{"compound": "tetragonal zirconium cobalt germanide ZrCoGe", "space_group": "P4/nmm", "method": "DFT (r2SCAN)", "density of states within about 0.2 eV of the Fermi level [states/eV per atom]": 0.773}
{"compound": "tetragonal zirconium nickel silicide ZrNi₂Si₂", "space_group": "I4/mmm", "system": "Ir_Ni center, 1 in 10", "method": "DFT (r2SCAN)", "substitution energy [eV]": -0.2}
{"compound": "orthorhombic CaCdOS", "space_group": "Pmm2", "method": "DFT-PBEsol", "remark": "doubtful: the cell and its end members may not have kept one structure", "energy of mixing from Ca2OS and Cd2OS in the Pmmn structure [meV/atom]": -16.23}
{"compound": "orthorhombic tungsten nickel silicide WNi₂Si₃", "space_group": "Pmc2₁", "method": "HSE12s", "computed band gap [eV]": 0.0}
{"compound": "tetragonal intermetallic TiTa₅Pt₂", "space_group": "P4̄m2", "system": "v_Ta (q = 0) center (next to 2 Ti), 32-atom cell", "method": "DFT-PBEsol", "density of states within about 0.4 eV of the Fermi level [states/eV per atom]": 0.796}
{"compound": "monoclinic ordered GaTe₀.₂₅Se₀.₅S₀.₂₅", "space_group": "P2/m", "method": "DFT (r2SCAN)", "remark": "doubtful: it includes the strain energy of another functional's geometry", "energy of formation [eV/atom]": -0.6}
{"compound": "NbB2", "space_group": "P-3m1", "system": "Si substituting for Nb, 1 in 18", "method": "SG4", "density of states within about 0.4 eV of the Fermi level [states/eV per atom]": 0.335}
{"compound": "L12 Ni3Fe", "space_group": "Pm-3m", "system": "Rh substituting for Fe, 1 in 8", "method": "DFT-PBEsol", "density of states within about 0.4 eV of the Fermi level [states/eV per atom]": 0.984, "spin polarisation near the Fermi level [%]": -53.08, "net spin moment of the cell [μB]": 34.74, "largest spin moment on one atom [μB]": 2.909}
{"compound": "A15 Nb₃Pt", "system": "Sc_Pt center, 1 in 8", "method": "PET-OMAD-S (machine-learned potential)", "substitution energy [eV]": 2.2}
{"compound": "fluorite-type radium fluoride", "system": "(110) facet, 11.2 Å film", "method": "hybrid DFT (HSE06)", "computed band gap [eV]": 6.8}
{"compound": "RbKPdBr4", "space_group": "Pmmm", "system": "neutral K-on-Rb antisite, 28-atom cell, from the pure elements", "method": "MACE-MPA-0 (machine-learned potential)", "defect formation energy [eV]": 0.1}
{"compound": "triclinic magnesium manganese bromide MgMnBr₆", "space_group": "P1̄", "method": "DFT (r2SCAN)", "hole mass (harmonic mean over directions) [m_e]": 0.763, "largest spin moment on one atom [μB]": 3.336}
{"compound": "trigonal ordered Ga₀.₅Al₁.₅NP", "space_group": "P3m1", "system": "(112̄0) facet, 7.0 Å film", "method": "hybrid DFT (HSE06)", "computed band gap [eV]": 2.3}
{"compound": "triclinic intermetallic Ca₃Au₈Sn₃", "space_group": "P1̄", "system": "Au_Sn (q = 0) center (8-fold site), 28-atom cell", "method": "vdW-DF2", "density of states within about 0.4 eV of the Fermi level [states/eV per atom]": 0.391}
{"compound": "tetragonal strontium iron cobalt silicide SrFeCoSi₂", "space_group": "I4̄m2", "system": "(100) facet, 11.9 Å film", "method": "DFT (r2SCAN)", "remark": "doubtful", "net moment [μB/atom]": 0.3}
{"compound": "monoclinic CdSiPAs", "space_group": "Cc", "system": "(010) facet, 8.1 Å film", "method": "DFT-PBEsol", "electron affinity [eV]": 4.4}
{"compound": "Sn3Ge7", "space_group": "I-4m2", "system": "neutral Sn vacancy (next to 4 Sn), 30-atom cell", "method": "SCAN", "density of states within about 0.4 eV of the Fermi level [states/eV per atom]": 0.140}
{"compound": "cubic barium uranium manganese oxide Ba₂UMnO₆", "space_group": "Fm3̄m", "system": "W_U center, 1 in 4", "method": "hybrid DFT (HSE06)", "remark": "doubtful: it includes the strain energy of another functional's geometry", "substitution energy [eV]": 3.2}
{"compound": "VCr2Mn", "space_group": "F-43m", "system": "(110) surface, 10.0 Å film", "method": "DFT (r2SCAN)", "remark": "doubtful: the run may have ended in a false, metastable or unconverged electronic or spin state", "density of states within about 0.2 eV of the Fermi level [states/eV per atom]": 0.658, "spin polarisation near the Fermi level [%]": 23.91, "largest spin moment on one atom [μB]": 3.689}
{"compound": "LiCN", "space_group": "Pnma", "method": "LAK", "remark": "doubtful: it includes the strain energy of another functional's geometry", "energy of formation [eV/atom]": -0.4, "experiment": "formation enthalpy -121 kJ/mol, or -0.418 eV/atom"}
{"compound": "tetragonal lanthanum iridium rhodium arsenide LaIrRhAs₂", "space_group": "P4/nmm", "system": "(100) facet, 8.6 Å film", "method": "vdW-DF-cx", "work function [eV]": 4.1}
{"compound": "Ti2PdSiGe", "space_group": "Pmc21", "method": "BEEF-vdW", "energy of formation [eV/atom]": -0.6}
{"compound": "V3Mn2Al2", "space_group": "R-3m", "method": "DFT (r2SCAN)", "remark": "doubtful", "net moment [μB/atom]": 0.4}
{"compound": "orthorhombic intermetallic Ca₆RhPt", "space_group": "Amm2", "system": "v_Ca (q = 0) center (site 2 of 4), 24-atom cell", "method": "r2SCAN+SOC", "density of states within about 0.4 eV of the Fermi level [states/eV per atom]": 0.559}